gas-phase dissociative electron attachment e⁻ + Ru(CO)2(tBu-dad) → Ru(CO)2⁻ + tBu-dad, tBu-dad: 1,4-di-tert-butyl-1,4-diazabutadiene by ωB97M-V//ωB97X-D3(BJ) (remark: not checked against measurements; a ground state's spin is unsure) => 0 K thermochemical threshold energy 1.58 eV
entrance-channel complex of the gas-phase ScHCl$_2$ + BH$_3$ → ScH$_2$Cl + BH$_2$Cl exchange reaction, calculated as a singlet by ωB97X-D3(BJ) => MBO of the extra H–B bond between the two reactants 0.67, Hirshfeld charge of the first reactant fragment 0.18 e